When MoO2Cl2 adsorbed on a full inhibitor layer of 1,2,4-triazole (bound by triazole + OH* → C2H2N3* + H2O; 2.7 per nm²), less one molecule per cell, on amorphous Al2O3 with 7.2×10¹⁴ OH/cm² (1.11 nm² surface unit cell) is calculated with ωB97M-V//r2SCAN+rVV10 (remark: not checked against measurements; one patch of a glass that a learned potential made; the slab has a lower form), the molecular adsorption energy (negative if bound) is -1.43 eV.
We ran rev-vdW-DF2//r2SCAN+rVV10 on Sn(NMe2)4 adsorbed on a free monolayer of MoS2, with one top S in 16 missing (coverage 0.72 per nm², intact) (remark: not checked against measurements) and found that its adsorption energy (negative if bound) is -0.76 eV.
When an O atom (neighbours Ga at 1.84 Å (which has 4 O), Ga at 1.90 Å (5 O), In at 2.19 Å (4 O); 3.21 Å from the defect) at an O vacancy holding one H (charge 0; as H on metal; the missing O was bonded to 3 In; nearest metals In at 1.9 Å, In at 2.1 Å, Ga at 3.2 Å, In at 3.3 Å and In at 3.5 Å) in amorphous In-Ga oxide (In:Ga = 1:1) is calculated with LAK on r2SCAN geometries (remark: a learned potential made the glass; it may ionize in a larger cell; this form is never the stable one in HSE06), the net s spin on the atom (in its PAW sphere) is 0.011 electrons and the net p spin on the atom (in its PAW sphere) is 0.067 electrons.
We ran HISS on a doubly H-occupied O vacancy in amorphous indium gallium zinc oxide (In:Ga:Zn = 10:1:1) (mean value over the sites) (remark: a learned potential made the glass; not checked against measurements; in r2SCAN it would probably ionise first at some sites) and found that its lowest single-hop barrier (charge 0, H moves among the metals) is 1.01 eV.
We ran r2SCAN+rVV10 on AlMe2(OiPr) adsorbed on hydroxylated wurtzite ZnO(10-10), with 3.0 terminal OH, 3.0 bridging OH and 3.0 H2O per nm² (coverage 0.75 per nm², intact) (remark: not checked against measurements; counts from the monomer, though the vapour can be largely dimers) and found that its adsorption energy (negative if bound) is -2.23 eV.
We ran PBE0-D3(BJ) on gaseous ReCp(vtms)(CO)2 (vtms: vinyltrimethylsilane) and found that its shortest Re-C distance (centre to ligand) is 1.884 Å, its longest Re-C distance (centre to ligand) is 2.338 Å, its intrinsic atomic orbital charge on the central Re is 0.67 e and its Bader charge on the central Re is 1.22 e.
We ran r2SCAN-D4//ωB97X-D3(BJ) on the removal of one iodine atom from an isolated PdI2 molecule to leave PdI (remark: not checked against measurements; includes a large, rough spin-orbit shift) and found that its bond dissociation energy at 0 K is 1.85 eV.
We ran HSE06 ΔSCF on r2SCAN+rVV10 geometries on a surface Al atom (bonded to 3 N, and to N of the adsorbate; 0.1 Å above the adsorbate-free surface's top heavy atom) beside the adsorbed product of the step SiMe3(NMe2) → SiMe3* + NMe2* on bare AlN(10-10) surface (coverage 1.08 × 10¹⁴ cm⁻²) (remark: its lab check passed, but had no case like this; the product may have lower forms) and found that its core-level Al 2p3/2 binding-energy shift (relative to the substrate's own line) is 0.38 eV.
We ran rev-vdW-DF2 on the reaction SiI* + H* → HI* + Si* on Si-terminated Mo5Si3(110) (remark: not checked against measurements) and found that its reaction energy (each species adsorbed separately) is 1.59 eV.
We ran r2SCAN on an In atom (bonded to 6 O at 2.07 to 2.62 Å) in amorphous phase of In-Ga-Zn-O with 2:2:1 cation stoichiometry (defect-free, melt-quenched sample 4) (remark: such values missed their lab check, which had only other elements; a learned potential made the glass) and found that its quadrupole coupling C_Q of ¹¹⁵In is 206 MHz and its field-gradient asymmetry η is 0.25.
We ran B3LYP-D4/C-PCM on the first transition state for NH3-assisted hydrolysis of the Si–N bond in the silicon nitride cluster model Si(OH)3-N(SiH3)2 in aqueous solution (3 further explicit waters, etchant at 1 mol/L, associative path; at this point: Si-O forms and H transfer) and found that its Si-N distance (bond to the leaving group) is 1.758 Å, its magnitude of the imaginary frequency is 436 cm-1, its Si-O distance (forming bond) is 1.967 Å and its angle between the forming bond and the bond to the leaving group is 86 degrees.
When CH3CH2NHCH3* → CH3CHNHCH3* + H* on Ru(10-15) is calculated with harmonic transition-state theory on rev-vdW-DF2 (remark: this method missed its lab check on barriers), the log10 of the forward rate constant in s⁻¹ (200 °C) is 9.4, the log10 of the forward rate constant in s⁻¹ (300 °C) is 10.0, the log10 of the forward rate constant in s⁻¹ (400 °C) is 10.4, the log10 of the backward rate constant in s⁻¹ (300 °C, per site at unit coverages) is 5.3 and the log10 of the reaction probability per collision from the gas (300 °C) is 0.0.
We ran LAK on r2SCAN geometries on a Zn atom (bonded to 5 O; to 4 O without the defect; 3.63 Å from the defect) at an O vacancy holding one H (charge -1; as H on metal; the missing O was bonded to 2 In and 2 Zn; nearest metals In at 1.6 Å, In at 1.9 Å, In at 2.5 Å, Zn at 2.5 Å and Zn at 2.8 Å) in amorphous In-Ga-Zn oxide (In:Ga:Zn = 5:1:6) (remark: such values missed their lab check; a learned potential made the glass; it may ionize in a larger cell; metals trap two of the electrons, and in HSE06 such forms are almost never as stable as charge +1; includes a lasting rearrangement of the glass; the sign means little, as η is near 1) and found that its quadrupole coupling C_Q of ⁶⁷Zn is -13.4 MHz.
We ran LAK ΔSCF on r2SCAN geometries on a Hf atom (bonded to 7 O at 1.96 to 2.78 Å; 2.9 Å into the monoclinic HfO2(010) from the electrode's outer plane) in a stack of TiN(001)/m-HfO2(010)/TiN(001) stack (remark: atoms' shifts narrowly missed their lab check; one small model of the interface; the stack has a lower, rebuilt form; a final state screened by an electron from the metal, up to 1 eV under the poorly screened one; the oxide's binding energies are probably too high) and found that its difference of the Hf 4f binding energy from that of gaseous HfF4 (the solid's counted from the Fermi level, and the gas's from the vacuum level) is -7.86 eV.
When the isolated neutral Sr–Lu diatomic system (unrestricted formalism, lowest electronic state obtained) is calculated with scalar-relativistic r2SCAN, the net number of unpaired spins (0.8 Å apart) is 1, the net number of unpaired spins (0.9 Å apart) is 1, the net number of unpaired spins (1 Å apart) is 1, the net number of unpaired spins (1.1 Å apart) is 1, the net number of unpaired spins (1.2 Å apart) is 1 and the net number of unpaired spins (1.3 Å apart) is 3.
We ran r2SCAN-D4//PBE0-D3(BJ) on the gas-phase reaction TaCl4(SH) → TaCl4 + SH (remark: not checked against measurements) and found that its bond dissociation enthalpy at 298 K is 283.1 kJ/mol.
We ran r2SCAN+rVV10 on the etch step *GaF + *N + HF(g) + H2O(g) → *GaF-F + *N-H + H2O(g) (HF splitting its H-F bond over GaF and N, with H2O as the proton's relay) on GaN(10-10), with one F on each top Ga and one H on each top N (surface unit cell of 0.99 nm²) (remark: not checked against measurements) and found that its co-adsorption energy of both molecules before reaction (negative if bound) is -1.35 eV, its reaction energy (from the separated reactants to the separated products) is 0.14 eV and its reaction energy (from the separated reactants to the adsorbed products, before desorption) is 0.73 eV.
We ran LAK on r2SCAN geometries on an O atom (bonded to 2 In and 1 Zn; 3.55 Å from the defect) at interstitial H (charge -1; as a hydroxyl; nearest metals Ga at 2.5 Å, Zn at 2.5 Å, In at 2.7 Å, Zn at 3.0 Å and In at 3.1 Å) in low-density amorphous InGaZnO4 (5.24 g/cm³) (remark: such values missed their lab check; a learned potential made the glass; it may ionize in a larger cell; metals trap two of the electrons, and in HSE06 such forms are almost never as stable as charge +1; includes a lasting rearrangement of the glass) and found that its quadrupole coupling C_Q of ¹⁷O is 5.35 MHz.
We ran r2SCAN on HSE06 geometries on the Mg_Si–P_Si complex in α-quartz SiO2 (charge 0, spin 1/2, about C1 symmetry, nucleus: Si with 4 O at 1.58 to 1.64 Å, 4.02 Å from the atom with the most spin) (remark: HSE06, which gave the structure, may spread the hole too far; the isotropic part lacks core polarization) and found that its isotropic ²⁹Si hyperfine coupling a is 10.9 MHz and its axial ²⁹Si hyperfine coupling b (A∥ = a + 2b) is -0.85 MHz.
We ran CCSD(T)//ωB97X-D3(BJ) on the gas-phase ion-pair formation e⁻ + GaMe2I → GaMeI⁺ + CH3⁻ + e⁻ (remark: not checked against measurements) and found that its thermochemical threshold energy at 0 K is 9.80 eV.
When a vacancy of P in zinc-blende InP (space group F-43m) (net spin 1 μB at charge +2 and 0 μB at charge +1) is calculated with HISS (remark: one charge is never the lowest (negative U); one vibration describes it poorly; from an extrapolated curve; such values missed their lab check), the Huang Rhys factor (charge +2, from the geometry of charge +1) is 110.
When the surface reaction CHNH_ads → CNH_ads + H_ads on CoSi(100), Co/Si termination is calculated with harmonic transition-state theory on RPBE//rev-vdW-DF2, the log10 of the forward rate constant in s⁻¹ (200 °C) is 7.0, the log10 of the forward rate constant in s⁻¹ (300 °C) is 8.3, the log10 of the forward rate constant in s⁻¹ (400 °C) is 9.3 and the log10 of the backward rate constant in s⁻¹ (300 °C, per site at unit coverages) is 6.5.
When a free-standing (001) film of 5 cation layers cut from monoclinic (P21/c) Hf0.5Zr0.5O2 (Hf and Zr in alternate planes, bare) is calculated with one-shot HSE06 on r2SCAN+rVV10 orbitals and geometries (remark: this method missed its lab check; the k-mesh can miss a band edge), the ionisation energy (from the bulk band edge, face with the higher vacuum level) is 8.46 eV and the ionisation energy (from the bulk band edge, face with the lower vacuum level) is 8.39 eV.
When the splitting of the adsorbed amidinate complex Al(N(CH3)2)(Me-amd) into Al(Me-amd) and N(CH3)2 adsorbates on RhAl(110) terminated by aluminum and rhodium (Me-amd: N,N'-dimethylacetamidinate) is calculated with harmonic transition-state theory on optB88-vdW//rev-vdW-DF2 (remark: the same calculation in rev-vdW-DF2 missed its lab check on barriers), the log10 of the forward rate constant in s⁻¹ (200 °C) is 3.6, the log10 of the forward rate constant in s⁻¹ (300 °C) is 5.2, the log10 of the forward rate constant in s⁻¹ (400 °C) is 6.4 and the log10 of the backward rate constant in s⁻¹ (300 °C, per site at unit coverages) is 9.1.